With r²SCAN+rVV10, we obtain for Rb₆HgSe₄ (112̄0) (space group P6₃mc) (Rb-terminated, with RbSe beneath) a computed E_g(surface) of 1.63 eV.
Calculations on Ba₄Hf₃S₁₀ (001) (space group I4/mmm) (S-terminated, with Ba beneath) with r²SCAN+rVV10 yield a computed E_g(surface) of 0.96 eV.
Calculations on AgIn₂AsTe₂ (116) (space group I4̄m2) (AgIn₂AsTe₂-terminated, with AgIn₂AsTe₂ beneath) with r²SCAN+rVV10 yield a computed E_g(surface) of 0.12 eV.
With r2SCAN meta-GGA, we obtain for Y₆TeO₁₂ (112̄0) (space group R3̄) (Y-terminated, with O beneath) a computed E_g(surface) of 3.34 eV.
Calculations on the (112) surface of BiOS (space group I4/mmm) (ending in Bi over S) with r²SCAN+rVV10 yield a computed E_g(surface) of 0.48 eV.
Calculations on a (010) slab of potassium metavanadate (KVO₃) (space group Pbcm) (O-terminated, with K beneath) with r2SCAN meta-GGA yield a computed E_g(surface) of 3.11 eV.
Calculations on the (011) surface of Sc3SbO7 (space group C2221) (ending in 3 O over O) with r2SCAN meta-GGA yield a computed E_g(surface) of 3.49 eV.
With r²SCAN+U, we obtain for KNiGa₂(PO₄)₃·2H₂O (110) (space group C2/c) (O-terminated, with H, a half layer of O and P beneath) a computed E_g(surface) of 2.49 eV.